1. uncovered (110) face of tungsten, C atom (bonded to 3 H and N; one of 8 alike) of intact adsorbed Hf(NMe2)4, surface coverage 0.88 nm⁻²: r2SCAN on r2SCAN+rVV10 geometries (remark: at best metastable, as a reacted form is lower) Bader atomic charge q(C) in the electronic ground state 0.40 e, spread of initial-state C 1s binding-energy shifts over like sites (maximum minus minimum) 0.56 eV
2. clean (111) facet of Cu, full inhibitor layer of benzotriazole (bound by benzotriazole → C6H4N3* + ½ H2), surface cell area 1.48 nm², 4.7 molecules nm⁻²: RPBE//r2SCAN+rVV10 (remark: r2SCAN+rVV10 missed its lab check on layers' densities and losses) total reaction energy of the layer divided by its number of molecules 0.74 eV, reaction energy of putting back the most weakly held molecule 2.36 eV
3. interfacial Ti in the Cu(111)/Si₃N₄(0001) coincidence interface (beta polymorph of Si₃N₄), on the most open Cu position, 1 solute per 0.50 nm², 9:1 surface-cell ratio, 0° in-plane rotation, Si₃N₄ under -0.3% and -0.3% strain: r2SCAN (remark: not checked against measurements; an idealized interface, with no sites tried inside the Si3N4; the solute relaxes over 1 Å off that site) dopant or impurity segregation energy, bulk Cu substitutional site as zero (negative if trapped) -0.17 eV
4. PhSH adsorbed on bare θ-TaN(0001), ending in Ta, molecular adsorption, coverage 1.12 nm⁻²: rev-vdW-DF2 (remark: the same calculation in r2SCAN+rVV10 missed its lab check; the surface is metastable, as it has a lower form; at best metastable, as a reacted form is lower in r2SCAN+rVV10) electronic adsorption energy ΔE_ads, exothermic negative -4.34 eV
5. non-polar orthorhombic HfO₂ (space group Pbcn) co-doped with 6.25 cat.% La and 6.25 cat.% Ta, stress-free, Hf₂₈La₂Ta₂O₆₄ SQS supercell, one configuration: r2SCAN (remark: not checked against measurements) pseudocubic short-axis length 4.950 Å, median of the three pseudocubic lattice parameters 5.239 Å, longest pseudocubic lattice constant 5.750 Å
6. Se-substitutional P in freestanding ML InSe: dielectric-dependent range-separated hybrid r2SCAN (remark: such values missed their lab check) donor level (+1/0) above Ev 0.94 eV, donor level (+1/0) below Ec 2.24 eV, (+1/0) charge transition level relative to the vacuum level -6.01 eV, acceptor level (0/-1) above Ev 1.61 eV, acceptor level (0/-1) below Ec 1.57 eV, (0/-1) charge transition level relative to the vacuum level -5.33 eV
7. 4H-silicon carbide (space group P6₃mc, No. 186), C vacancy defect, C k-site, spin moment 1 μB at q = +1, 0 μB at q = 0, not the ground-state structure at q = 0 but a metastable one: r2SCAN offset ΔQ of the potential energy curve minima for charge states +1 and 0 1.78 amu^½ Å, largest single-atom relaxation between charge states +1 and 0 0.16 Å
8. gaseous PH2(OMe), name: methoxyphosphine: PBE0-D3(BJ)//ωB97X-D3(BJ) (remark: not checked against measurements) vertical ionization energy 9.89 eV, adiabatic IP 8.75 eV
9. P42/mnm phase of SnO₂ in which niobium substitutes for 3.12% of the tin atoms (8.6×10²⁰ dopants per cm³), neutral dopants in a periodic supercell, undoped r2SCAN lattice parameters, without SOC: LAK on r2SCAN geometries (remark: the same calculation in HSE06 missed its lab check; dopant states pin the Fermi level, so the carrier count is an estimate) Burstein–Moss shift of the undoped host at the same electron concentration in the rigid-band approximation 0.624 eV, optical effective mass for the same electron doping modeled by a rigid Fermi-level shift in the undoped host 0.307 m₀, unscreened ħω_p (undoped host, rigid bands, same electron concentration) 1.08 eV
10. clean (0001) facet of Co, ethanol adsorbed, 0.84 nm² supercell: transition-state theory on optB88-vdW//r2SCAN+rVV10 (remark: not checked against measurements) Arrhenius activation energy of molecular desorption at 250 °C 0.59 eV, base-10 logarithm of the rate constant for desorption of the intact molecule in s⁻¹ at 150 °C 9.0, base-10 logarithm of the rate constant for desorption of the intact molecule in s⁻¹ at 250 °C 10.4, base-10 logarithm of the rate constant for desorption of the intact molecule in s⁻¹ at 350 °C 11.3, base-10 logarithm of the rate constant for desorption of the intact molecule in s⁻¹ at 450 °C 11.9
11. rupture of the Si–N linkage upon HF₂⁻ attack on Si(NH₂)(OH)₂–NH₂ (a molecular model of silicon nitride) in aqueous media, associative pathway, 3 additional explicit waters, etchant concentration 1 mol/L: ωB97M-V/C-PCM//B3LYP-D4 (remark: this method missed its lab check) free energy of the pre-reaction complex with respect to the isolated reactants at 25 °C 11.7 kJ/mol, first transition-state free energy referenced to the reactants at infinite separation (silicon–fluorine bond formation, 25 °C) 52.4 kJ/mol, Gibbs free energy of the first intermediate (adduct) relative to the separated reactants at 25 °C -20.6 kJ/mol, Gibbs free energy of the second intermediate (adduct) relative to the separated reactants at 25 °C -23.3 kJ/mol, relative free energy of TS2 at 25 °C (Si-N cleavage, separated reactants taken as zero) -14.1 kJ/mol, product-complex free energy at 25 °C, referenced to the free reactants -52.5 kJ/mol
12. the reaction CH3C(N)N* → CH3CN* + N* on Al/Co-terminated CoAl(110): harmonic transition-state theory on r2SCAN+rVV10//rev-vdW-DF2 (remark: the same calculation in rev-vdW-DF2 missed its lab check on barriers; the slab's lower magnetic state isn't used) log10 of the forward rate constant in s⁻¹ at 200 °C 1.5, log10 of the forward rate constant in s⁻¹ at 300 °C 3.7, log10 of the forward rate constant in s⁻¹ at 400 °C 5.2, log10 of the reverse rate constant in s⁻¹ at 300 °C, per site at unit coverages -3.2
13. hydroxylated α-cristobalite SiO₂(101) (single silanols, 4.9 OH/nm²), Cl atom (bonded to Al; accepting 2 H bonds from O) of intact adsorbed AlMe2Cl, surface coverage 0.61 nm⁻²: r2SCAN on r2SCAN+rVV10 geometries Bader atomic charge q(Cl) in the electronic ground state -0.81 e, Cl Bader charge (core-hole state, incl. hole charge) 0.01 e, Bader electrons gained by the adsorbate upon core-hole creation (overestimates the charge transfer) 0.10
14. the gas-phase ion-pair formation e⁻ + C2F5CH2OH → CF3CF2CHOH⁺ + H⁻ + e⁻, parent molecule: 2,2,3,3,3-pentafluoro-1-propanol: B2GP-PLYP-D3(BJ)//ωB97X-D3(BJ) (remark: not checked against measurements) thermodynamic threshold (T = 0 K) 11.61 eV
15. cubic perovskite strontium titanate, Ti-site Ru: DD-RSH-CAM E_ZPL (hole capture, initial charge 0) 2.35 eV, Franck–Condon shift for hole capture at charge 0 0.94 eV, average phonon energy for hole capture in charge state 0 87 meV, lower limit on the Huang–Rhys factor for hole capture by a center of charge 0 10.9, classical hole capture barrier from the configuration coordinate diagram (initial charge 0) 0.52 eV, luminescence band maximum for radiative capture of a hole by the defect with charge 0 1.40 eV
16. bilayer 3R-WSe₂ with stacking sequence AbA-BcB from bottom to top, stacking notation starts at the bottom, capitals mark anions: HSE06-D3(BJ) on r2SCAN+rVV10 geometries (remark: not checked against measurements) ΔV (top vacuum − bottom vacuum) -44.7 mV
17. gas-phase dissociation Pd(O2CH)⁻ (rearranged) → Pd⁻ + O2CH: ωB97M-V//ωB97X-D3(BJ) (remark: not checked against measurements) dissociation energy (T = 0 K) 4.18 eV
18. CuAu-I ordered InGaAs2 (space group P-4m2), vacancy of In, net spin 1 μB at charge 0 and 2 μB at charge -1: DD-r2SCAN (remark: other motions may carry the capture; from an extrapolated curve; such barriers missed their lab check, and real ones can be far lower) Marcus barrier for electron capture in charge state 0 0.07 eV
19. gaseous GeF2Br2⁻, doublet, anion of: dibromodifluorogermane: ωB97X-D3(BJ) distance from the germanium centre to a ligand fluorine atom 1.765 Å, distance from the germanium centre to a ligand bromine atom 2.512 Å, Br-Ge-Br bond angle 153 deg, Br–Ge–F angle 99 deg, F-Ge-F bond angle 99 deg
20. In-Ga-Zn oxide (amorphous, 4:1:1 metal atomic ratio), O atom (bonded to 3 In at 2.03 to 2.13 Å), quenched structure 3, no defects: r2SCAN with semicore states (remark: such values missed their lab check; a learned potential made the glass) electric quadrupole coupling constant C_Q of the O-17 nucleus 5.82 MHz
21. a-InGaZnO₄ (cooling rate 3 K/ps), O atom (bonded to 2 In and 2 Zn; 3.17 Å from the defect) at interstitial H (charge +1; as a hydroxyl; nearest metals Zn at 2.4 Å, Zn at 2.4 Å, In at 2.6 Å, Zn at 2.7 Å and In at 2.9 Å): r2SCAN (remark: not checked against measurements; a learned potential made the glass; without the cell's charged background, about 0.2 eV higher per unit of positive charge; with the core hole its sign may differ) O 1s binding energy shift in the initial-state approximation, relative to the O mean in the pristine film 0.31 eV, O 1s BE shift (initial state only, same atom, defective minus pristine) -0.05 eV
22. CH₃O adsorbed on Si-terminated TiSi₂(111) (Strukturbericht C54): rev-vdW-DF2 (remark: this method missed its lab check) energy of formation from CH₄(g), H₂O(g) and H₂(g) 0.12 eV
23. amorphous In-Ga-Zn oxide (In:Ga:Zn = 5:1:3), Zn atom (bonded to 4 O; 3.92 Å from the defect) at an O vacancy (charge 0; the missing O was bonded to 3 In and 1 Zn; nearest metals Zn at 1.6 Å, In at 2.0 Å, In at 2.2 Å, In at 2.4 Å and In at 3.6 Å): LAK on r2SCAN geometries (remark: such values missed their lab check; a learned potential made the glass; it may ionize in a larger cell) ⁶⁷Zn C_Q 17.0 MHz
24. amorphous In-Ga-Zn oxide (In:Ga:Zn = 4:2:3), In atom (with a share of the trapped electrons; neighbours O at 2.15, 2.19 and 2.35 Å; H at 2.09 Å; nearest metal In at 2.75 Å; 1.44 Å from the defect) at an O vacancy holding one H (charge -1; as H on metal; the missing O was bonded to 3 In; nearest metals In at 1.4 Å, In at 2.1 Å, In at 2.3 Å, Zn at 2.9 Å and Zn at 3.3 Å): HSE06 ΔSCF on r2SCAN geometries (remark: not checked against measurements; a learned potential made the glass; it may ionize in a larger cell; metals trap two of the electrons, and in HSE06 such forms are almost never as stable as charge +1; without the cell's charged background, about 0.2 eV higher per unit of positive charge) In 3d binding energy relative to the average for indium in the defect-free film -0.21 eV